unmodified copper (111), ordered monolayer of the thiol C12H26S (R-SH → RS* + ½ H2, R = dodecyl), 4.55 molecules per nm², 1 per cell by optB88-vdW on rev-vdW-DF2 geometries (remark: not checked against measurements; noisy by about 0.05 eV) → work function of the bare surface 5.09 eV